Computed values

| Formula | Case | Functional | Result |
|---|---|---|---|
| gaseous IrCp(vtms)(CO) | name: carbonyl(cyclopentadienyl)(vinyltrimethylsilane)iridium | ωB97M-V//ωB97X-D3(BJ) | C 2p share of the orbital emptied by vertical ionization 64 %; Ir 5d share of the orbital emptied by vertical ionization 24 %; O 2p share of the orbital emptied by vertical ionization 7 %; root-mean-square radius of the orbital emptied by vertical ionization 2.2 Å |
| gaseous Mg(EtCp)F | name: (ethylcyclopentadienyl)fluoromagnesium | ωB97M-V//ωB97X-D3(BJ) | C 2p share of the orbital emptied by vertical ionization 94 %; root-mean-square radius of the orbital emptied by vertical ionization 1.8 Å |